Computed values

Cd2Zn3SeTe4 (R3m), -2.4% uniaxial strain along [1-100], other dimensions held | DFT-LDA | directionally averaged hole effective mass (harmonic mean): 0.212 mₑ
CuGaSSe (Pmm2, no. 25) | DFT (PBEsol) (remark: without LO-TO splitting) | highest phonon wavenumber at q = 0 (without LO–TO splitting): 320 cm⁻¹